Computed values

As measured, unstrained ZnTe (zincblende, F-43m) has a band gap of 2.3 eV. Within HSEsol, ZnTe (zinc telluride) (F-43m) ([001], [110] shear strain component = +6.75%) is found to have a calculated smallest valence-to-conduction band gap at the same k-point of 1.829 eV.
Within SCAN0, AgAlO2 (Pna21) (+1.5% uniaxial strain along [001]) is found to have a calculated smallest valence-to-conduction band gap at the same k-point of 3.582 eV.
RbMgCl3 (Pm-3m) (-0.5% biaxial strain in the (110) plane) was studied in WC, where its calculated smallest valence-to-conduction band gap at the same k-point equals 4.493 eV.
Within PBEsol0+SOC, Cd₂Si₂PSb₃ (C2) is found to have a calculated smallest valence-to-conduction band gap at the same k-point of 1.631 eV, a modulus of rigidity (Hill average) of 31.38 GPa, an E_Hill of 80.79 GPa, a ν_VRH of 0.287, a longitudinal acoustic velocity (polycrystalline average) of 4.481 km/s and a transverse sound velocity vt of the polycrystalline aggregate of 2.447 km/s.
InGaAl2N4 (I-42m) (-1.2% biaxial strain in the (001) plane) was studied in vdW-DF-C09, where its calculated smallest valence-to-conduction band gap at the same k-point equals 2.067 eV.
Zn₂Cl₃Br (Pmm2) was studied in MGGAC, where its calculated smallest valence-to-conduction band gap at the same k-point equals 4.472 eV.
Within r²SCAN, zinc aluminate spinel (Fd-3m) (under uniaxial strain of -0.75% in the [111] direction) is found to have a calculated smallest valence-to-conduction band gap at the same k-point of 4.753 eV.
When BaAl2S4 (cubic, Pa-3) is measured, the band gap is 4.1 eV. Within vdW-DF2, BaAl₂S₄ (barium thioaluminate) (Cccm) is found to have a calculated smallest valence-to-conduction band gap at the same k-point of 3.666 eV.
In the lab, unstrained Sb2O3 (orthorhombic, Pccn) shows an optical gap of 3.3 eV. Within LDA, Sb2O3 (P21/c) (-2.4% biaxial strain in the (010) plane) is found to have a calculated smallest valence-to-conduction band gap at the same k-point of 2.210 eV.
Experiment gives unstrained LiNbO3 (R3c) a smallest direct gap of 3.8 eV (single crystal, optical absorption). Within MGGAC, ferroelectric LN (biaxially strained by +0.5% in the (0001) plane) is found to have a calculated smallest valence-to-conduction band gap at the same k-point of 4.209 eV.
Within DD-PBE0, WMo₂Se₂Te₄ (P-6m2) (-4.5% (0001) biaxial strain, out-of-plane dimension fixed) is found to have a calculated smallest valence-to-conduction band gap at the same k-point of 1.178 eV.
Ba₂PCl (R-3m) was studied in HSE, where its calculated smallest valence-to-conduction band gap at the same k-point equals 1.822 eV.